gas-phase ion-pair formation e⁻ + SnH2(NH2) → SnH2⁺ (as loosely held pieces) + NH2⁻ + e⁻ by CCSD(T)//ωB97X-D3(BJ) (remark: not checked against measurements) => thermodynamic threshold energy at 0 K 9.08 eV
wurtzite ZnO doped with 50% Cd on the cation sites, stress-free, one quasi-random Zn24Cd24O48 cell by r²SCAN+rVV10 => density 6.368 g cm⁻³
EtOH adsorbed on fluorinated wurtzite ZnO(10-10), with 11.9 F per nm², coverage 0.75 per nm², intact by r²SCAN+rVV10 (remark: not checked against measurements; the surface is metastable, as it has a lower form) => E_slab+ads − E_slab − E_ads,free -1.13 eV
the gas-phase ion-pair formation e⁻ + LaCl3(NCMe) → LaCl2(NCMe)⁺ + Cl⁻ + e⁻, NCMe: acetonitrile by ωB97M-V//ωB97X-D3(BJ) (remark: not checked against measurements) => thermodynamic threshold energy at 0 K 6.85 eV
hydroxylated α-cristobalite SiO₂(101) (single silanols, 4.9 OH/nm²), O atom (in C3H11HfO6Ti; bonded to C and Ti; one of 2 alike) of the adsorbed product of the step Hf-O-H* + Ti(OMe)4 → Hf-O-Ti(OMe)3* + MeOH (earlier: HfCl4 binds at O-H and loses Cl as HCl, then H2O replaces the grafted group's Cl with OH, releasing HCl (three times)), coverage 0.61 per nm² by r²SCAN on r²SCAN+rVV10 geometries (remark: the product may have lower forms) => Q_Bader of O (ground state) -1.16 e, Bader charge on O in the core-hole state, including the charge of the hole -0.69 e, Bader electron gain ΔN of the adsorbate in response to core ionization (overestimates the transferred charge) 0.08, spread of the O 1s initial-state shifts across like atoms (highest minus lowest) 0.14 eV
CaSi (space group Cmcm), 0.2 at.% excess Si by r²SCAN + dilute-defect thermodynamics (remark: this method missed its lab check on diffusion in compounds; a lower path may exist; uses lower magnetic states in which it wasn't relaxed) => Q_eff ∥ c (300 °C, Si antisite-vacancy pair, formation + migration) 0.85 eV, effective activation energy of Si interstitial diffusion along the c axis at 300 °C (formation + migration) 1.78 eV
gaseous CrO2Br⁻, triplet, anion of: bromodioxochromium by ωB97X-D3(BJ) => zero point energy (ZPE) 0.181 eV
Cu (space group Fm3̄m), tungsten on a copper site at a coherent twin boundary (CTB) on (111) by r²SCAN => QTAIM charge of W in the site adjacent to the fault plane 0.59 e, d_min(W–X) at the site nearest the fault plane, X = any neighboring atom 2.563 Å, Q_Bader(W), far from the fault 0.58 e, dNN(W) far from the fault 2.564 Å, V_rel (far from the fault) 5.8 Å³
diamond cubic Si (space group Fd-3m), vacancy of Si, charge +1, spin 1/2, about D2d symmetry, nucleus: Si with 4 Si at 2.35 to 2.41 Å, 3.95 Å from the atom with the most spin, mean of 4 alike by PBEsol on HSE06 geometries (remark: the ground state is unsure; may not be the lowest state of this charge; not fully relaxed; not the lowest state that a search found; the isotropic part lacks core polarization) => Si-29 contact hyperfine constant -4.60 MHz, anisotropic ²⁹Si hyperfine constant b (A∥ = a + 2b) -0.99 MHz
the gas-phase reaction WF6 + Si(NH2)(OSiH3)3 → W(NHSi(OSiH3)3)F5 + HF, second reactant: a molecular model of an amino group on oxide; surface modeled: silicon oxynitride by transition-state theory with Eckart tunneling on ωB97M-V//ωB97X-D3(BJ) (remark: not checked against measurements) => log₁₀ reaction probability per collision (100 °C, high-pressure limit) -19.3, log₁₀ reaction probability per collision (200 °C, high-pressure limit) -16.7, log₁₀ reaction probability per collision (300 °C, high-pressure limit) -15.0, log₁₀ reaction probability per collision (400 °C, high-pressure limit) -13.8
one As atom replacing one Al atom 2.3 Å under the Al-terminated (001) face of theta-phase CuAl₂ by RPBE on rescaled rev-vdW-DF2 geometries (remark: the same calculation in rev-vdW-DF2 missed its lab check on pure metals; metastable, as the impurity lies lower away from the site) => substitution energy E_sub with AsH₃ gas minus 3/2 H₂ as the As reservoir and solid Al as the Al reservoir 0.28 eV, segregation energy relative to the equivalent site 4.7 Å below the surface (negative if this site is favored) 0.06 eV
amorphous In₂O₃ with one added water molecule (intact or forming two hydroxyl groups), at a site beside a void where it rests at charge 0 as two hydroxyls, with O bonded to In at 2.14 Å, In at 2.20 Å, and O bonded to In at 2.15 Å, In at 2.22 Å, In at 2.23 Å, Fermi level at the conduction band minimum, against water vapour by HSE (remark: a learned potential made the glass; not checked against measurements, and a related check on crystals missed; without dispersion; one site in one model) => E_form, charge state 0 -1.19 eV
wurtzite-type AlN with magnesium substituted on 25% and tantalum on 12.5% of the cation sites, (0001) film at +1% biaxial strain, one quasi-random Al30Mg12Ta6N48 cell by GGA-PBEsol (remark: the same calculation in r2SCAN+rVV10 missed its lab check) => high-frequency dielectric constant perpendicular to the c axis 5.21, ε∞,∥ 5.66
reaction between an adsorbed hydrogen atom and adsorbed Ru(CH₃CH(CH₂)CH₃)Cl₃ yielding surface-bound RuCl₃ and CH₃CH(CH₃)CH₃ on the aluminum-terminated RuAl(100) surface by rev-vdW-DF2 => breaking Ru-C bond distance at the TS 2.29 Å, transition-state C–H distance for the bond being formed 1.45 Å, magnitude of the TS imaginary frequency with the slab atoms held fixed 763 cm-1, net atomic Bader charges summed over the adsorbate in the transition state -2.64 e, ZPE correction to Ea,fwd 0.02 eV
H2S adsorbed on fluorinated anatase TiO2(001), with 4.7 terminal F per nm², coverage 0.78 per nm², intact by r²SCAN+rVV10 (remark: not checked against measurements; the real surface's reconstruction is left out) => E_slab+ads − E_slab − E_ads,free -0.66 eV
gas-phase DEA channel IrCl₃(NH₂) + e⁻ → IrCl₃ + NH₂⁻ by PBE0-D3(BJ)//ωB97X-D3(BJ) (remark: not checked against measurements) => thermodynamic threshold energy at 0 K 2.05 eV